Computed values

According to r²SCAN, Zr₃CN₂ (P6₃22) (remark: doubtful: it includes the strain energy of another functional's geometry) has a ΔH_mix relative to ZrN (P63/mmc) and ZrC (P63/mmc) of -0.380 meV per atom.